Within DFT-PBEsol, Ru at the Σ9 (221)[1-10] symmetric tilt grain boundary in fcc Rh (one solute atom per 0.87 nm²) (remark: the same calculation in r2SCAN missed its lab check) is found to have a solute binding energy at the most stable site relative to a substitutional site in bulk Rh, negative if bound of -0.05 eV.